Computed values

Crystal; Space group; Case; Functional; Remark; Result
cubic Cs3Sb; Fm-3m; -; PBE; -; hole effective mass m_h* harmonically averaged over directions 0.652 m_0
Pd3Nb2Se8; Pbam; P = 3 GPa; PBE; doubtful; hole effective mass m_h* harmonically averaged over directions 0.596 m_0
ordered Rb0.5Li0.5TaO3; R3m; -; PBEsol; -; hole effective mass m_h* harmonically averaged over directions 1.533 m_0
silicon(IV) oxide; Pna21; +3% biaxial strain in (001), no Poisson relaxation; vdW-DF2; -; "hole effective mass m_h* harmonically averaged over directions 2.598 m_0; strain-induced change in total energy 5.694 meV atom⁻¹; mean in-plane normal stress in the tension-positive convention 2.072 GPa"
ordered ZnS0.75Te0.25; Cm; -; AM05; doubtful; hole effective mass m_h* harmonically averaged over directions 0.336 m_0
ordered AlSe0.75S0.25; P3m1; -; PBE+D2; -; hole effective mass m_h* harmonically averaged over directions 0.462 m_0
ordered MgSn0.5Ge0.5O3; R3; ε_[1-100] = -1.6%, uniaxial; vdW-DF-C09; doubtful; hole effective mass m_h* harmonically averaged over directions 1.764 m_0
BaCd2PAs; P4mm; -; BLYP; -; hole effective mass m_h* harmonically averaged over directions 0.376 m_0
alpha-dirhodium trioxide; -; -; PBEsol; -; hole effective mass m_h* harmonically averaged over directions 2.100 m_0
CsPbFBr2; P4/mmm; -; PBE; -; hole effective mass m_h* harmonically averaged over directions 0.233 m_0
Sr3PbF8; Cmmm; -; PBE+D3; doubtful; hole effective mass m_h* harmonically averaged over directions 4.264 m_0
AlNbC2; P63mc; with the lattice vectors of GaNbC2; r2SCAN; doubtful; hole effective mass m_h* harmonically averaged over directions 0.388 m_0
PbZnSSe; P3m1; -; PBEsol; -; "hole effective mass m_h* harmonically averaged over directions 0.468 m_0; elastic modulus C11 68.34 GPa; elastic modulus C12 28.83 GPa; elastic modulus C13 20.51 GPa; elastic modulus C33 57.50 GPa"
ordered W0.5Mo0.5S1.5Se0.5; P3m1; ε_[1-100] = +3%, uniaxial; LDA; -; hole effective mass m_h* harmonically averaged over directions 0.727 m_0
ordered GaTe0.75Se0.25; P3m1; uniaxial ε_[0001] = +3%, ε_⊥ = 0; PBE+D3(BJ); -; hole effective mass m_h* harmonically averaged over directions 0.206 m_0
GaB5N3Sb3; C2; -; PBE+D3(BJ); -; hole effective mass m_h* harmonically averaged over directions 0.264 m_0
Fe3AlO6; R3; -; PBE; doubtful; hole effective mass m_h* harmonically averaged over directions 1.349 m_0
Na4SiCO6; C2; -; WC; doubtful; hole effective mass m_h* harmonically averaged over directions 5.138 m_0
Hf2TiVO8; Pm; -; PBE; doubtful: the gap is so narrow that the bands may be inverted; hole effective mass m_h* harmonically averaged over directions 5.363 m_0
ordered Cd0.5Hg0.5Br2; -; nanosheet; PBEsol; doubtful; hole effective mass m_h* harmonically averaged over directions 0.955 m_0
ordered InGa0.5Al0.5S3; P-6m2; -; revPBE+D3(BJ); -; hole effective mass m_h* harmonically averaged over directions 0.836 m_0
lithium aluminum disulfide; P3m1; -; r2SCAN; doubtful; hole effective mass m_h* harmonically averaged over directions 0.966 m_0
inverse spinel magnesium orthostannate; Imma; strained +1.5% in shear between [010] and [001]; LAK; doubtful; hole effective mass m_h* harmonically averaged over directions 2.211 m_0
InFe3O6; R3; -; LDA; -; "hole effective mass m_h* harmonically averaged over directions 1.656 m_0; maximum spin magnetic moment on a single atom 3.759 μ_B"
InS; -; sheet, +0.5% biaxial strain in its plane; r2SCAN; -; hole effective mass m_h* harmonically averaged over directions 0.530 m_0
Ag4SrSe2I2; P4/mmm; -; PBEsol; -; hole effective mass m_h* harmonically averaged over directions 0.420 m_0
ordered Hf0.75Zr0.25Se2; P-42m; -; PBEsol; doubtful; hole effective mass m_h* harmonically averaged over directions 0.622 m_0
PbZnTiO4; I4mm; -; rev-vdW-DF2; doubtful: the gap is so narrow that the bands may be inverted; hole effective mass m_h* harmonically averaged over directions 1.016 m_0
ordered PbZr0.5Ti0.5O3; P4mm; -1.2% (001) biaxial strain; LDA; -; hole effective mass m_h* harmonically averaged over directions 0.515 m_0
Sr2ZrTiO6; P4/mmm; at 10 GPa; PBE; doubtful; hole effective mass m_h* harmonically averaged over directions 1.272 m_0
KAgO; I4/mmm; -; r2SCAN+D3(BJ)-ATM+SOC; doubtful; hole effective mass m_h* harmonically averaged over directions 3.175 m_0
TaSbO5; Pm; -; PBEsol; -; hole effective mass m_h* harmonically averaged over directions 2.032 m_0